{"compound": "ILuO", "space_group": "P4/nmm", "method": "r²SCAN+rVV10", "bulk over shear modulus": 1.50, "longitudinal sound speed [km/s]": 3.10, "transverse sound speed [km/s]": 1.84, "mean sound speed [km/s]": 2.04, "Debye temperature [K]": 215, "minimum lattice thermal conductivity [W/(m K)]": 0.47}
{"compound": "NdRuGe", "space_group": "P4/nmm", "method": "r2SCAN meta-GGA", "remark": "metallic, and in good metals electrons carry most of the heat", "bulk over shear modulus": 1.97, "longitudinal sound speed [km/s]": 4.20, "transverse sound speed [km/s]": 2.32, "mean sound speed [km/s]": 2.58, "Debye temperature [K]": 278, "minimum lattice thermal conductivity [W/(m K)]": 0.64}
{"compound": "Ca5Se8Y3", "space_group": "R-3m", "method": "r²SCAN+rVV10", "remark": "metallic, and in good metals electrons carry most of the heat", "bulk over shear modulus": 1.53, "longitudinal sound speed [km/s]": 5.13, "transverse sound speed [km/s]": 3.03, "mean sound speed [km/s]": 3.36, "Debye temperature [K]": 344, "minimum lattice thermal conductivity [W/(m K)]": 0.74}
{"compound": "C6H16Br6N4O4Re", "space_group": "P-1", "method": "r²SCAN+rVV10", "bulk over shear modulus": 2.31, "longitudinal sound speed [km/s]": 2.97, "transverse sound speed [km/s]": 1.55, "mean sound speed [km/s]": 1.74, "Debye temperature [K]": 223, "minimum lattice thermal conductivity [W/(m K)]": 0.62}
{"compound": "Ba2S4SrY", "space_group": "P2/m", "method": "r²SCAN+rVV10", "remark": "metallic, and in good metals electrons carry most of the heat", "bulk over shear modulus": 1.67, "longitudinal sound speed [km/s]": 4.98, "transverse sound speed [km/s]": 2.87, "mean sound speed [km/s]": 3.19, "Debye temperature [K]": 315, "minimum lattice thermal conductivity [W/(m K)]": 0.65}
{"compound": "BiPS4", "space_group": "P21/c", "method": "r²SCAN+rVV10", "bulk over shear modulus": 2.09, "longitudinal sound speed [km/s]": 2.88, "transverse sound speed [km/s]": 1.55, "mean sound speed [km/s]": 1.73, "Debye temperature [K]": 177, "minimum lattice thermal conductivity [W/(m K)]": 0.39}
{"compound": "Sr2InWO6", "space_group": "P21/c", "method": "r²SCAN+U", "bulk over shear modulus": 2.31, "longitudinal sound speed [km/s]": 5.93, "transverse sound speed [km/s]": 3.10, "mean sound speed [km/s]": 3.47, "Debye temperature [K]": 436, "minimum lattice thermal conductivity [W/(m K)]": 1.2}
{"compound": "Hf2Ni2Sn", "space_group": "P42/mnm", "method": "r2SCAN meta-GGA", "remark": "metallic, and in good metals electrons carry most of the heat", "bulk over shear modulus": 1.98, "longitudinal sound speed [km/s]": 4.67, "transverse sound speed [km/s]": 2.56, "mean sound speed [km/s]": 2.86, "Debye temperature [K]": 333, "minimum lattice thermal conductivity [W/(m K)]": 0.84}
{"compound": "IrPtSi", "space_group": "F-43m", "method": "r2SCAN meta-GGA", "remark": "metallic, and in good metals electrons carry most of the heat", "bulk over shear modulus": 2.58, "longitudinal sound speed [km/s]": 5.06, "transverse sound speed [km/s]": 2.56, "mean sound speed [km/s]": 2.87, "Debye temperature [K]": 346, "minimum lattice thermal conductivity [W/(m K)]": 0.93}
{"compound": "Co2MoPt", "space_group": "I-4m2", "method": "r2SCAN meta-GGA", "remark": "metallic, and in good metals electrons carry most of the heat", "bulk over shear modulus": 2.13, "longitudinal sound speed [km/s]": 5.41, "transverse sound speed [km/s]": 2.90, "mean sound speed [km/s]": 3.24, "Debye temperature [K]": 410, "minimum lattice thermal conductivity [W/(m K)]": 1.1}
{"compound": "La3AuSiSe7", "space_group": "P63", "method": "r²SCAN+rVV10", "bulk over shear modulus": 1.94, "longitudinal sound speed [km/s]": 3.98, "transverse sound speed [km/s]": 2.20, "mean sound speed [km/s]": 2.45, "Debye temperature [K]": 248, "minimum lattice thermal conductivity [W/(m K)]": 0.54}
{"compound": "CrS2", "space_group": "Fd-3m", "method": "r2SCAN meta-GGA", "remark": "metallic, and in good metals electrons carry most of the heat", "bulk over shear modulus": 2.56, "longitudinal sound speed [km/s]": 4.60, "transverse sound speed [km/s]": 2.33, "mean sound speed [km/s]": 2.62, "Debye temperature [K]": 296, "minimum lattice thermal conductivity [W/(m K)]": 0.75}
{"compound": "CoFe6Rh", "space_group": "P4/mmm", "method": "r2SCAN meta-GGA", "remark": "metallic, and in good metals electrons carry most of the heat", "bulk over shear modulus": 2.17, "longitudinal sound speed [km/s]": 6.13, "transverse sound speed [km/s]": 3.28, "mean sound speed [km/s]": 3.66, "Debye temperature [K]": 475, "minimum lattice thermal conductivity [W/(m K)]": 1.3}
{"compound": "FeNi6Pt5", "space_group": "Immm", "method": "r2SCAN meta-GGA", "remark": "metallic, and in good metals electrons carry most of the heat", "bulk over shear modulus": 2.62, "longitudinal sound speed [km/s]": 4.79, "transverse sound speed [km/s]": 2.41, "mean sound speed [km/s]": 2.70, "Debye temperature [K]": 343, "minimum lattice thermal conductivity [W/(m K)]": 0.97}
{"compound": "FeO12P3SnSr", "space_group": "R-3", "method": "r²SCAN+U", "bulk over shear modulus": 1.07, "longitudinal sound speed [km/s]": 5.56, "transverse sound speed [km/s]": 3.59, "mean sound speed [km/s]": 3.94, "Debye temperature [K]": 497, "minimum lattice thermal conductivity [W/(m K)]": 1.3}
{"compound": "Ba2La2Co4O11", "space_group": "P2/m", "method": "r²SCAN+U", "remark": "metallic, and in good metals electrons carry most of the heat", "bulk over shear modulus": 1.90, "longitudinal sound speed [km/s]": 5.99, "transverse sound speed [km/s]": 3.33, "mean sound speed [km/s]": 3.71, "Debye temperature [K]": 472, "minimum lattice thermal conductivity [W/(m K)]": 1.3}
{"compound": "GeHfPt5", "space_group": "P4/mmm", "method": "r2SCAN meta-GGA", "remark": "metallic, and in good metals electrons carry most of the heat", "bulk over shear modulus": 2.63, "longitudinal sound speed [km/s]": 4.35, "transverse sound speed [km/s]": 2.18, "mean sound speed [km/s]": 2.45, "Debye temperature [K]": 288, "minimum lattice thermal conductivity [W/(m K)]": 0.76}
{"compound": "(NH4)2Zn(H2P2O7)2·2H2O", "space_group": "P-1", "method": "r²SCAN+rVV10", "bulk over shear modulus": 1.64, "longitudinal sound speed [km/s]": 4.48, "transverse sound speed [km/s]": 2.59, "mean sound speed [km/s]": 2.88, "Debye temperature [K]": 411, "minimum lattice thermal conductivity [W/(m K)]": 1.2}
{"compound": "Co2PdSc4", "space_group": "R-3m", "method": "r2SCAN meta-GGA", "remark": "metallic, and in good metals electrons carry most of the heat", "bulk over shear modulus": 2.02, "longitudinal sound speed [km/s]": 5.06, "transverse sound speed [km/s]": 2.76, "mean sound speed [km/s]": 3.08, "Debye temperature [K]": 352, "minimum lattice thermal conductivity [W/(m K)]": 0.86}
{"compound": "C6H7N2NaO6", "space_group": "P-1", "method": "r²SCAN+rVV10", "bulk over shear modulus": 2.30, "longitudinal sound speed [km/s]": 4.63, "transverse sound speed [km/s]": 2.43, "mean sound speed [km/s]": 2.72, "Debye temperature [K]": 379, "minimum lattice thermal conductivity [W/(m K)]": 1.2}
{"compound": "Co2RuSc3Sn3", "space_group": "P-62m", "method": "r2SCAN meta-GGA", "remark": "metallic, and in good metals electrons carry most of the heat", "bulk over shear modulus": 1.94, "longitudinal sound speed [km/s]": 4.98, "transverse sound speed [km/s]": 2.75, "mean sound speed [km/s]": 3.07, "Debye temperature [K]": 348, "minimum lattice thermal conductivity [W/(m K)]": 0.85}
{"compound": "Mo6Nb2Ti", "space_group": "P-1", "method": "r2SCAN meta-GGA", "remark": "metallic, and in good metals electrons carry most of the heat", "bulk over shear modulus": 2.66, "longitudinal sound speed [km/s]": 6.09, "transverse sound speed [km/s]": 3.05, "mean sound speed [km/s]": 3.42, "Debye temperature [K]": 403, "minimum lattice thermal conductivity [W/(m K)]": 1.1}
{"compound": "Ag3Cs3S8Ta2", "space_group": "C2", "method": "r²SCAN+rVV10", "bulk over shear modulus": 1.83, "longitudinal sound speed [km/s]": 2.51, "transverse sound speed [km/s]": 1.41, "mean sound speed [km/s]": 1.57, "Debye temperature [K]": 151, "minimum lattice thermal conductivity [W/(m K)]": 0.31}
{"compound": "Rh4Zn3Ga", "space_group": "I4/mmm", "method": "r2SCAN meta-GGA", "remark": "metallic, and in good metals electrons carry most of the heat", "bulk over shear modulus": 2.20, "longitudinal sound speed [km/s]": 5.54, "transverse sound speed [km/s]": 2.95, "mean sound speed [km/s]": 3.29, "Debye temperature [K]": 413, "minimum lattice thermal conductivity [W/(m K)]": 1.1}
{"compound": "MgO6Si2V", "space_group": "C2/c", "method": "r²SCAN+U", "bulk over shear modulus": 1.84, "longitudinal sound speed [km/s]": 8.10, "transverse sound speed [km/s]": 4.55, "mean sound speed [km/s]": 5.06, "Debye temperature [K]": 679, "minimum lattice thermal conductivity [W/(m K)]": 1.9}
{"compound": "ScTaGe", "space_group": "P4/nmm", "method": "r2SCAN meta-GGA", "remark": "metallic, and in good metals electrons carry most of the heat", "bulk over shear modulus": 2.42, "longitudinal sound speed [km/s]": 4.76, "transverse sound speed [km/s]": 2.46, "mean sound speed [km/s]": 2.75, "Debye temperature [K]": 307, "minimum lattice thermal conductivity [W/(m K)]": 0.76}
{"compound": "AlY3Zn", "space_group": "Cmcm", "method": "r2SCAN meta-GGA", "remark": "metallic, and in good metals electrons carry most of the heat", "bulk over shear modulus": 1.52, "longitudinal sound speed [km/s]": 4.81, "transverse sound speed [km/s]": 2.85, "mean sound speed [km/s]": 3.15, "Debye temperature [K]": 320, "minimum lattice thermal conductivity [W/(m K)]": 0.68}
{"compound": "ZrTiS4", "space_group": "P-3m1", "method": "r²SCAN+rVV10", "bulk over shear modulus": 1.42, "longitudinal sound speed [km/s]": 4.66, "transverse sound speed [km/s]": 2.80, "mean sound speed [km/s]": 3.10, "Debye temperature [K]": 334, "minimum lattice thermal conductivity [W/(m K)]": 0.75}
{"compound": "BiSn2Sr", "space_group": "P4/mmm", "method": "r²SCAN+rVV10", "remark": "metallic, and in good metals electrons carry most of the heat", "bulk over shear modulus": 2.55, "longitudinal sound speed [km/s]": 3.05, "transverse sound speed [km/s]": 1.55, "mean sound speed [km/s]": 1.74, "Debye temperature [K]": 168, "minimum lattice thermal conductivity [W/(m K)]": 0.36}
{"compound": "Na2HP3O9", "space_group": "P-1", "method": "r2SCAN meta-GGA", "bulk over shear modulus": 1.67, "longitudinal sound speed [km/s]": 4.82, "transverse sound speed [km/s]": 2.78, "mean sound speed [km/s]": 3.09, "Debye temperature [K]": 397, "minimum lattice thermal conductivity [W/(m K)]": 1.1}
{"compound": "As3Mn4", "space_group": "C2/m", "method": "r2SCAN meta-GGA", "remark": "metallic, and in good metals electrons carry most of the heat", "bulk over shear modulus": 1.74, "longitudinal sound speed [km/s]": 4.33, "transverse sound speed [km/s]": 2.47, "mean sound speed [km/s]": 2.75, "Debye temperature [K]": 317, "minimum lattice thermal conductivity [W/(m K)]": 0.78}
{"compound": "VCrMnRu", "space_group": "F-43m", "method": "r2SCAN meta-GGA", "remark": "metallic, and in good metals electrons carry most of the heat", "bulk over shear modulus": 1.70, "longitudinal sound speed [km/s]": 6.06, "transverse sound speed [km/s]": 3.48, "mean sound speed [km/s]": 3.87, "Debye temperature [K]": 484, "minimum lattice thermal conductivity [W/(m K)]": 1.3}